Simulation summary

crystal	space group	theory	remark	largest atomic moment [μB]	magnetisation [T]	size of the spin polarisation at Fermi level [%]	lead of parallel spins over the best other order [meV per magnetic atom]
Ce3Pt4	R-3	r2SCAN meta-GGA	the magnetic order is undecided	0.86	0.22	62	4